Compound & Space group & System & Method & Remark & Result \\
\hline
bare W(110) slab & - & O atom (bonded to C, and to 2 W of the surface) of intact adsorbed CO2, coverage 0.88 per nm² & r2SCAN on r2SCAN+rVV10 geometries & at best metastable, as a reacted form is lower & ground-state Bader charge of O -1.15 e; final-state partial charge on O from Bader analysis, including the charge of the core hole -0.75 e; adsorbate Bader electron gain in the core-hole state (overstates charge transfer) 0.72 \\
Si$_{2}$N$_{2}$O & No. 36 & aluminum incorporated on the silicon sublattice paired with hydrogen at an interstitial site, charge -1, spin 1/2, about C1 symmetry, nucleus: N with 3 Si at 1.71 to 1.74 Å, 2.55 Å from the atom with the most spin & DD-PBE0 on HSE06 geometries & this charge is never the stable one & a$_{iso}$(¹⁴N) 6.32 MHz; dipolar hyperfine coupling T of ¹⁴N (A∥ = A$_{iso}$ + 2T) 1.93 MHz; ¹⁴N nuclear quadrupole coupling constant -2.19 MHz; spin density integrated over the atom's Voronoi cell 0.031 electrons \\
amorphous In-Ga-Zn oxide (In:Ga:Zn = 2:1:1) & - & O atom (neighbours Ga at 1.89 Å (which has 4 O), In at 2.14 Å (5 O), In at 2.15 Å (5 O); 2.33 Å from the defect) at an O vacancy holding one H (charge -1; as H on metal; the missing O was bonded to 1 In, 1 Ga and 1 Zn; nearest metals In at 2.2 Å, In at 2.6 Å, Ga at 3.3 Å, Zn at 3.6 Å and Ga at 3.8 Å) & r2SCAN & not checked against measurements; a learned potential made the glass; it may ionize in a larger cell; metals trap two of the electrons, and in HSE06 such forms are almost never as stable as charge +1; includes a lasting rearrangement of the glass; without the cell's charged background, about 0.2 eV higher per unit of positive charge; with the core hole its sign may differ & initial-state ΔBE(O 1s) vs. the O mean in the defect-free film 0.33 eV; initial-state chemical shift of the O 1s XPS binding energy from the same atom's defect-free value 0.87 eV \\
Hf$_{0.25}$Zr$_{0.75}$O$_{2}$:Ba (Pca2₁, 6.25% cation-site substitution, 3.12% of O sites vacant for charge balance) & - & stress-free, one quasi-random Zr23Hf7Ba2O62 cell, single domain, axis 1 the long one and 3 along the polarization as counted from fluorite & PBEsol & not checked against measurements & stiffness matrix element C44 78 GPa; stiffness matrix element C55 71 GPa; stiffness matrix element C66 95 GPa \\
amorphous MgSiO3 & - & reaction Si-O + HF → Si-F + H-O of one molecule with one Si-O bond, at one 1.62 Å bond picked for a low product, with the attacked Si bonded to 4 O, and the leaving O to 1 Si and 2 Mg at angles of 91° and 170° to the bond & r2SCAN+rVV10 & a learned potential made the glass; other bonds change too; the molecule splits at another bond first & ZPE(products) − ZPE(free reactant molecule) − ZPE(empty glass) 0.08 eV \\
calcium and silicon co-doped zinc blende AlN, 25 at.% Ca and 25 at.% Si on the cation sublattice & - & stress-free, one quasi-random Al24Ca12Si12N48 cell & r2SCAN+rVV10 & - & volume per cation site 23.10 Å^3 \\
SiCl4 adsorbed on α-cristobalite SiO2(101) with 4.9 NH2 per nm² & - & coverage 0.61 per nm², intact & CCSD(T)-corrected RPA+rSE//r2SCAN+rVV10 & not checked against measurements; the surface is metastable, as it has a lower form & electronic adsorption energy ΔE$_{ads}$, exothermic negative -0.43 eV \\
mixed H/Cl-terminated Si(100)-(2×1), made from the one-H-per-dimer-atom surface by replacing 6.8 H per nm² with Cl & - & removal of one surface atom as SiCl2(g), 1.18 nm² cell & HSE06//r2SCAN+rVV10 & not checked against measurements; an upper bound & removal energy of the most easily removed site found, with surface species providing any ligands 5.15 eV \\
binding of the C$_{5}$H$_{7}$O$_{2}$⁻ anion to [Pt(H$_{2}$O)$_{4}$]²⁺ yielding [Pt(C$_{5}$H$_{7}$O$_{2}$)(H$_{2}$O)$_{2}$]⁺ + 2 H$_{2}$O in water & - & ligand, in any protonation state: acetylacetonate & r2SCAN-D4/SMD//B3LYP-D4 with 12 explicit outer waters & the same calculation in ωB97M-V/SMD missed its lab check; the method's mean absolute error on like measurements is 1.9 log units & log stability constant (log₁₀ K) at 25 °C 15.7 \\
a C vacancy near the interface of SiO2 on 4H-SiC(11-20) & - & 0.8 Å into the 4H-SiC from interface 2, at a site bonded to 1 O + 3 Si & TASK & one site in one model; a charge may be bound only by the small cell; an unsure charge correction; the same calculation in HSE06 missed its lab check & effective Hubbard correlation energy U of the defect at charge -2 -3.38 eV \\
Si-for-Zn substitution at the (21$\bar{3}$0) 180° domain wall of wurtzite-structure ZnO & - & an IDB* with a kink every 2½ cells, whose step moves those kinks, charge +2, one defect per 89 Å² of wall & r2SCAN on r2SCAN+rVV10 geometries & not checked against measurements; uncorrected for its images' field, which can attract the wall & E$_{a}$ for the wall step through the defect, easier direction 0.897 eV; energy barrier for the domain wall to step through the defect in the harder direction 0.907 eV; E$_{a}$ for domain-wall motion past the defect (overall, easy direction) 0.897 eV; overall energy barrier for the domain wall to pass the defect, harder direction 1.021 eV \\
gaseous ZrClBr3 & - & name: tribromochlorozirconium & ωB97M-V//ωB97X-D3(BJ) & not checked against measurements & IE_ad 10.41 eV; vertical electron affinity 1.39 eV; adiabatic electron affinity 1.88 eV; vertical photodetachment energy of the anion 2.34 eV \\
wurtzite GaN doped with 25% Sb on the cation sites & - & stress-free, one quasi-random Ga36Sb12N48 cell, uniform polarization reversal through the layered hexagonal structure & r2SCAN+rVV10 & an electronic state is unsure & transition-state cell volume normalized per cation site 25.63 Å^3; c/a ratio at the saddle point 1.351; calculated band gap (at the transition state) 0.60 eV \\
amorphous InGaZnO$_{4}$ generated with a cooling rate of 3 K/ps & - & Zn atom (bonded to 4 O; 3.64 Å from the defect) at an O vacancy (charge 0; the missing O was bonded to 1 In, 1 Ga and 1 Zn; nearest metals In at 1.7 Å, Zn at 2.0 Å, Ga at 2.1 Å, Zn at 2.8 Å and Ga at 3.1 Å) & r2SCAN & not checked against measurements; a learned potential made the glass; it may ionize in a larger cell; with the core hole its sign may differ & initial-state ΔBE(Zn 1s) vs. the Zn mean in the defect-free film 0.25 eV; initial-state chemical shift of the Zn 1s XPS binding energy from the same atom's defect-free value 0.09 eV \\
V_Ru on RuAl(111) (CsCl prototype, Al termination) & - & ideal cut, lowest-energy termination & PBEsol + transition-state theory with r2SCAN vibrations & the same calculation in r2SCAN missed its lab check on pure metals' adatoms; this ideal face wouldn't be stable in equilibrium; uses lower magnetic states in which it wasn't relaxed & log10 of the single-defect diffusivity in cm² s⁻¹ at 300 °C -21.6 \\
gaseous SiCl2(SMe2) & - & name: dichloro(dimethyl sulfide)silicon & binary-encounter-Bethe (BEB) theory on Hartree-Fock orbitals with an ωB97M-V threshold & not checked against measurements & total electron ionization cross section at 70 eV 18.7 Å²; total electron ionization cross section at 100 eV 17.7 Å²; total electron ionization cross section at 200 eV 13.6 Å²; total electron ionization cross section at 500 eV 7.73 Å²; total electron ionization cross section at 1000 eV 4.62 Å² \\
gas-phase reaction LaCl3(AsH3) → LaCl3 + AsH3 & - & - & ωB97M(2)//PBE0-D3(BJ) & not checked against measurements & BDE at 298 K 58.4 kJ/mol \\
t-HfO$_{2}$ (space group P42/nmc) with 12.5% W on the cation sublattice and 6.25% compensating cation vacancies per cation site & - & stress-free, one quasi-random Hf26W4O64 cell & r2SCAN+rVV10 & the tetragonal cell is distorted, and is tetragonal only on average & volume per cation site 33.09 Å^3 \\
HCOO adlayer on the Mo(321) surface & - & 1.11 nm² cell & rev-vdW-DF2 & - & work function at an adsorbate density of 10.8 nm⁻² 5.41 eV; mean Bader partial charge summed over each adsorbate, at 10.8 adsorbates per square nanometer -0.80 e; work function at an adsorbate density of 11.7 nm⁻² 5.96 eV; mean Bader partial charge summed over each adsorbate, at 11.7 adsorbates per square nanometer -0.77 e \\
gaseous MoCl4Br⁺ & - & singlet, cation of: bromotetrachloromolybdenum & ωB97X-D3(BJ) & - & r(Mo-Cl) (center to ligand) 2.212 Å; Mo–Br distance 2.268 Å; min ∠Br-Mo-Cl 104 °; widest Br–Mo–Cl angle 107 °; smallest Cl–Mo–Cl bond angle 86 °; ∠(Cl–Mo–Cl)_max 153 ° \\
CO adsorbed on AlN(0001), with NH2 on three in four of the top Al atoms and NH3 on the rest & - & coverage 1.00 per nm², intact & r2SCAN+rVV10 & the slab has an unscreened polarization field & E$_{def}$(surface) 0.00 eV; E(adsorbate in adsorbed geometry) − E(relaxed free adsorbate) 0.00 eV; interaction term of the adsorption energy, with adsorbate and surface in their deformed geometries -0.14 eV; nonlocal correlation contribution to the adsorption energy (dispersion) -0.08 eV; zero-point energy change upon adsorption (ΔZPE) 0.02 eV; maximum adsorbate vibrational wavenumber (harmonic approximation) 2177 cm-1 \\
gaseous SnMe(NH2)3⁺ & - & doublet, cation of: triamido(methyl)tin & ωB97X-D3(BJ) & - & ∠(N–Sn–N)_max 110 ° \\
atomic Cl on rutile TiO$_{2}$(110) with no coadsorbates & - & coverage 0.87 per nm² & HSE06-D3//r2SCAN+rVV10 & not checked against measurements; the program warned about an electronic state; a self-trapped state could be lower; the gap nearly closes, so it's sensitive to the cell and method; depends on the slab's thickness; a bond of the surface opens & electronic adsorption energy ΔE$_{ads}$, exothermic negative -0.12 eV; adsorption energy E$_{ads}$, with ½ E(Cl$_{2}$) as the adsorbate reference 1.19 eV \\
zinc-blende AlAs & No. 216 & vacancy on As's site, charge +3, no free-carrier scattering & HSE06 (partly with r2SCAN force constants) + T-matrix and Boltzmann transport & the same calculation in r2SCAN missed its lab check on dopants that give free carriers; the defect's scattering is probably a little low; a lower structure may have been missed; this charge state may not be the stable one & defect density threshold for 10% suppression of κ$_{ph}$ at T = 300 K 1.4e+18 cm^-3; defect density threshold for 50% suppression of κ$_{ph}$ at T = 300 K 1.7e+19 cm^-3 \\